formula	symmetry	system	method	remark	energy of substitution [eV]
tiemannite (mercury selenide)	-	point defect S_Se, 1 of 27 replaced	LDA	-	-0.12
orthorhombic Ba4Ti3O10	No. 42	point defect Hf_Ti (site 1 of 2), 1 of 6 replaced	HSE	doubtful	-1.01
tetragonal TaVAl6	No. 123	point defect Hf_Ta, 1 of 4 replaced	WC	doubtful: it includes the strain energy of another functional's geometry	-0.21
cubic ScPdNiGa	No. 216	point defect Ti_Sc, 1 of 8 replaced	PET-OMAD-S (machine-learned potential)	-	0.40